First-principles data

## gas-phase ligand-exchange reaction WOCl₄ + Si₂H₆ → WH(O)Cl₃ + SiH₃SiH₂Cl
transition-state theory with Eckart tunneling on CCSD(T)//ωB97X-D3(BJ) results
remark: not checked against measurements; part of the path wasn't followed, so the barrier may be higher; its basis overbinds saddles with such heavy atoms, so the barrier is probably too low
log10 k_HPL at 100 °C (k in cm³/molecule/s): -25.3
log10 k_HPL at 200 °C (k in cm³/molecule/s): -23.0
log10 k_HPL at 300 °C (k in cm³/molecule/s): -21.5
log10 k_HPL at 400 °C (k in cm³/molecule/s): -20.4

## gaseous GeMe2(tBu), name: (tert-butyl)dimethylgermanium
ωB97M-V//ωB97X-D3(BJ) results
Ge 4p weight in the hole orbital created by vertical ionization: 65 %
C 2p weight in the hole orbital created by vertical ionization: 13 %
Ge 4s weight in the hole orbital created by vertical ionization: 10 %
H 1s weight in the hole orbital created by vertical ionization: 8 %
RMS radius of the vertically ionized orbital: 1.9 Å

## Ge(001)-(2×1):Cl, reaction P(SiH3)3(g) + Cl* → P(SiH3)2* + SiH3Cl(g) (exchange with a surface group; the two bonds swap partners) at a surface Ge atom, 2.56 nm² supercell
transition-state theory on rev-vdW-DF2//r2SCAN+rVV10 results
remark: not checked against measurements
log rate (base 10, s⁻¹ per free site) with the gas at 1 Torr as the initial state, at 300 °C: -4.8
log rate (base 10, s⁻¹ per free site) with the gas at 1 Torr as the initial state, at 400 °C: -4.2
log rate (base 10, s⁻¹ per free site) with the gas at 1 Torr as the initial state, at 500 °C: -3.8
log10(k/s⁻¹) from the adsorbed state at 300 °C: 5.1
log10(k/s⁻¹) from the adsorbed state at 400 °C: 6.0
log10(k/s⁻¹) from the adsorbed state at 500 °C: 6.6

## gas-phase dissociative electron attachment e⁻ + IrCp(N2) → Ir(N2)⁻ + Cp
PBE0-D3(BJ)//ωB97X-D3(BJ) results
remark: not checked against measurements; a ground state's spin is unsure
thermochemical threshold E_th(0 K): 2.39 eV

## free pair of neutral titanium and osmium atoms, lowest electronic state found, head-on collision, vs. center-of-mass energy
scalar-relativistic CCSD(T) results
remark: not checked against measurements; lacks spin-orbit coupling, which matters here
distance of closest approach at 1 eV: 1.523 Å
distance of closest approach at 3 eV: 1.484 Å
distance of closest approach at 10 eV: 1.391 Å
distance of closest approach at 30 eV: 1.250 Å
distance of closest approach at 100 eV: 1.044 Å

## Y-doped wurtzite Al₀.₇₅Sc₀.₂₅N with Y on 8.33% of cation sites, (0001) film, +3% biaxial strain, one Al₃₂Sc₁₂Y₄N₄₈ SQS, lowest-barrier unconstrained switching path found, 48 f.u.
r2SCAN+rVV10 results
volume per cation site (TS): 23.77 Å3
saddle-point c/a ratio: 1.419
computed electronic band gap (at the transition state): 2.7 eV

## amorphous mixed oxide of indium, gallium and zinc in the atomic proportions 1:1:4, Zn atom (bonded to 4 O at 1.90 to 2.02 Å), pristine structure from quench run 1
LAK on r2SCAN geometries results
remark: such values missed their lab check; a learned potential made the glass
⁶⁷Zn quadrupolar coupling constant C_Q: -18.2 MHz

## beta-gallia [C2/m], substitutional yttrium impurity at the gallium site (YGa), neutral defects on octahedrally coordinated Ga sites at 1×10²⁰ cm⁻³
HSE06 (partly with r2SCAN force constants) + T-matrix and Boltzmann transport results
remark: the same calculation in r2SCAN missed its lab check; the longest shear waves are probably too slow
average phonon-defect scattering rate at 1 THz: 0.23 ns⁻¹

## monoclinic HfO₂(1̄11) fluorinated to 18.3 F atoms/nm², surface F atom (bonded to Hf; 0.5 Å below the adsorbate-free surface's top heavy atom) beside intact adsorbed MeOH, surface coverage 0.76 nm⁻²
r2SCAN ΔSCF on r2SCAN+rVV10 geometries results
remark: its lab check passed, but had no case like this; the surface is metastable, as it has a lower form; a bond of the surface opens
F 1s XPS binding energy referred to the vacuum level of the surface before adsorption and calibrated to a single measured peak: 691.16 eV

## 1L-MoS₂ on polar 1L-CuInP₂Se₆, 2×2 overlayer on a 1×1 polar substrate strained to fit, Cu side up, substrate P↑ (toward MoS₂)
HSE06-D3(BJ) on r2SCAN+rVV10 geometries results
remark: not checked against measurements
ΔV (vacuum above minus vacuum below): 0.333 V

## reaction Ti(N(CH3)2)2Cl2* → Ti(CH3NCH2)(N(CH3)2)Cl2* + H* on Al-terminated γ-TiAl(110)
harmonic transition-state theory on r2SCAN+rVV10//rev-vdW-DF2 results
remark: the same calculation in rev-vdW-DF2 missed its lab check on barriers; the slab's lower magnetic state isn't used
lg(k_fwd/s⁻¹) at 200 °C: 0.1
lg(k_fwd/s⁻¹) at 300 °C: 2.5
lg(k_fwd/s⁻¹) at 400 °C: 4.1
lg(k_rev/s⁻¹) at 300 °C, site-normalised, unit coverages: 0.8
log10 of the fraction of gas-phase collisions with the surface that lead to reaction at 300 °C: 0.0

## bare (100) face of Si with tilted dimers in p(2×2) periodicity, one impact of a neutral 50 eV Ar atom, normal impact, in-plane distance from the aim point 1.79 Å for outermost-layer Si and 0.84 Å for Si at depth 1.4 Å, sample at 0 K, depths referenced to the topmost host atom, negative outward
r2SCAN molecular dynamics results
remark: one trajectory, not a mean
projectile depth after 27.3 fs: 0.54 Å
projectile depth after 74.9 fs: 2.10 Å
projectile depth after 207 fs: 1.98 Å
projectile depth after 279 fs: -0.12 Å
projectile depth after 357 fs: -2.56 Å